Crystal  Space group  System  Method  Remark  Result
ordered Mg0.25Cd0.75Te  P-4m2  -  HSE12  -  calculated smallest direct gap 2.178 eV
Ag3Au3CuIn5  P3m1  -  PET-OMat-S (machine-learned potential)  -  c44 17.14 GPa; ν_H 0.388; v_L (polycrystal) 2.922 km s⁻¹; transverse acoustic velocity v_T in polycrystalline form 1.248 km s⁻¹; elastic Debye temperature θ_D 148.6 K
CdLi2Sn  F-43m  -  SevenNet-0 (machine-learned potential)  -  lowest zone-center optical phonon frequency (negative if imaginary) 100.4 cm^-1
AlCu9NiRu  P3m1  -  PBEsol  -  ΔH_f 0.07 eV atom⁻¹
Sc2Te2S  R-3m  -  LDA  -  DOS within ~0.2 eV of E_F 0.120 states/eV per atom
Co3Nb2Ni  R-3m  -  WC  -  calculated band-gap energy 0.00 eV
Lu2Fe17  R-3m  -  HSE06  doubtful: it includes the strain energy of another functional's geometry  ΔH_f 0.16 eV atom⁻¹
B6NP5  Pmm2  -3% biaxial strain parallel to (001)  PBEsol  -  cell volume per atom 10.1 Å³ per atom
Cd2HfTiO6  R3  +1.5% uniaxial strain along [0001]  DSH  -  calculated band-gap energy 5.32 eV
Al2N4SnZn  Pm  +1% biaxial strain parallel to (001)  r2SCAN  -  cell volume per atom 12.1 Å³ per atom
In2Al2NP3  Pmm2  -  r2SCAN  -  ΔH_f -0.53 eV atom⁻¹
C8H6S2  P21/c  +3.6% shear strain between [001] and [010]  rVV10  without LO-TO splitting  highest phonon wavenumber at q = 0 (without LO–TO splitting) 3166 cm^-1
CoCu4Ta  F-43m  -  MACE-MPA-0 (machine-learned potential)  without LO-TO splitting  highest phonon wavenumber at q = 0 (without LO–TO splitting) 345 cm^-1
Co5Cu2Ru  P-6m2  shear strain of +3.38% between the [11-20] and [0001] directions  v2-sregTM  -  magnetic moment per atom 1.07 μB/atom
CdGeK2SSe3  P2  -  PBEsol  -  ΔH_f -0.80 eV atom⁻¹
Sc5Ta4S  I4/mmm  -  HLE17  doubtful  DOS within ~0.2 eV of E_F 1.045 states/eV per atom